With GGA-PBE, we obtain for a neutral vacant O site (next to 2 Zr) in tetragonal HfZr3O8 in I-42m (24 atoms/cell) a maximum change in position of a host atom of 0.113 Å.